Calculated properties

rhombohedral C5SiN8 (No. 166) by MACE-MPA-0+D3(BJ) (machine-learned potential) => lowest optical phonon at the zone centre (negative if imaginary) -844.8 cm⁻¹
CdZnSeTe (R3m) by r2SCAN meta-GGA => lowest optical phonon at the zone centre (negative if imaginary) 39.63 cm⁻¹
hexagonal AlTi4N3 (No. 194), (0001) in-plane biaxial strain of +2%, no out-of-plane cell relaxation by DFT (PBEsol) => lowest optical phonon at the zone centre (negative if imaginary) 65.85 cm⁻¹
trigonal Al8Te2Se3S3 (No. 156), with the lattice vectors of Ga8Te2Se3S3 by PBE+D3(BJ) => lowest optical phonon at the zone centre (negative if imaginary) 18.58 cm⁻¹
orthorhombic AlGa2ScN4 (No. 65) by DFT (PBEsol) => lowest optical phonon at the zone centre (negative if imaginary) 140.5 cm⁻¹
wurtzite CdS (P63mc) by PET-MAD-S 1.6 (machine-learned potential) => lowest optical phonon at the zone centre (negative if imaginary) 40.82 cm⁻¹
cubic perovskite TiSrO3 by vdW-DF => lowest optical phonon at the zone centre (negative if imaginary) -162.5 cm⁻¹
Ge3Sn (P63mc) by PET-OMat-S (machine-learned potential) => lowest optical phonon at the zone centre (negative if imaginary) 33.75 cm⁻¹
cubic CaCl2 (No. 225) by PW91 => lowest optical phonon at the zone centre (negative if imaginary) 143.2 cm⁻¹, mean electronic relative permittivity 3.093
orthorhombic Sr2SbNbO6 (No. 38) by MACE-MPA-0 (machine-learned potential) => lowest optical phonon at the zone centre (negative if imaginary) -88.07 cm⁻¹
auricupride (Cu3Au) by r2SCAN meta-GGA => lowest optical phonon at the zone centre (negative if imaginary) 117.1 cm⁻¹
Ru2CoNi (P-6m2) by SevenNet-0 (machine-learned potential) => lowest optical phonon at the zone centre (negative if imaginary) 75.00 cm⁻¹
KLaTi2O6 (Amm2), +1% biaxial strain in the (001) plane, other dimensions held by PET-OMAD-S (machine-learned potential) => lowest optical phonon at the zone centre (negative if imaginary) -101.7 cm⁻¹
AlN (F-43m), +2% biaxial strain in the (111) plane by MEAM (force field) => lowest optical phonon at the zone centre (negative if imaginary) 763.4 cm⁻¹
cubic BiNbK2O6 (No. 225) by MACE-MPA-0 (machine-learned potential) => lowest optical phonon at the zone centre (negative if imaginary) 86.14 cm⁻¹
Pb2SnTiO6 (R3m) by MACE-MPA-0 (machine-learned potential) => lowest optical phonon at the zone centre (negative if imaginary) -99.06 cm⁻¹
orthorhombic ZrSiO4 (No. 65), at p = 3 GPa by MACE-MPA-0 (machine-learned potential) => lowest optical phonon at the zone centre (negative if imaginary) 132.5 cm⁻¹
tetragonal La2CaSe4 (No. 122) by DFT (PBEsol) => lowest optical phonon at the zone centre (negative if imaginary) 81.79 cm⁻¹, mean electronic relative permittivity 9.133, long-wavelength refractive index (mean over directions) 3.022
tetragonal AlFeLa2O6 (No. 123) by CHGNet 0.3.0 (machine-learned potential) => lowest optical phonon at the zone centre (negative if imaginary) -205.2 cm⁻¹
TlGaSSe (P-6m2) by DFT-LDA => lowest optical phonon at the zone centre (negative if imaginary) 15.92 cm⁻¹
ZrMg3 (Pm-3m), on the lattice of ZrCd3 by PET-OMat-S (machine-learned potential) => lowest optical phonon at the zone centre (negative if imaginary) 195.1 cm⁻¹
rhombohedral ScBN2 (No. 166) by DFT-LDA => lowest optical phonon at the zone centre (negative if imaginary) -518.9 cm⁻¹
wurtzite GaN, +2% isotropic strain within the (0001) plane by revPBE+D3(BJ) => lowest optical phonon at the zone centre (negative if imaginary) 181.0 cm⁻¹
InGa3TeSe3 (P3m1), at 6 GPa by r²SCAN+D4 => lowest optical phonon at the zone centre (negative if imaginary) 31.00 cm⁻¹
tetragonal NiCoFe2 (No. 119) by PET-OMat-S (machine-learned potential) => lowest optical phonon at the zone centre (negative if imaginary) 182.4 cm⁻¹
hexagonal MoWS2Se2 (No. 187), -3% isotropic strain within the (0001) plane by PBE+D3(BJ) => lowest optical phonon at the zone centre (negative if imaginary) 35.30 cm⁻¹
hexagonal BaLiAs (No. 187) by PET-MAD-S 1.6 (machine-learned potential) => lowest optical phonon at the zone centre (negative if imaginary) 85.62 cm⁻¹
tetragonal MoTa3 (No. 123), -2.25% isotropic strain within the (001) plane by EAM (force field) => lowest optical phonon at the zone centre (negative if imaginary) 83.50 cm⁻¹
trigonal SnSi4C5 (No. 156), (0001) in-plane biaxial strain of +1.6%, no out-of-plane cell relaxation by DFT (PBEsol) => lowest optical phonon at the zone centre (negative if imaginary) 102.6 cm⁻¹
orthorhombic Al4P3As (No. 38), -1% isotropic strain within the (001) plane by DFT (PBE) => lowest optical phonon at the zone centre (negative if imaginary) 83.66 cm⁻¹, mean electronic relative permittivity 8.441, long-wavelength refractive index (mean over directions) 2.905
rock-salt InN (Fm-3m), +0.8% uniaxial strain along [001] by GFN1-xTB (tight binding) => lowest optical phonon at the zone centre (negative if imaginary) 237.4 cm⁻¹
tetragonal Pb2SSe (No. 123), -1% [001] uniaxial strain by MACE-MPA-0 (machine-learned potential) => lowest optical phonon at the zone centre (negative if imaginary) -48.61 cm⁻¹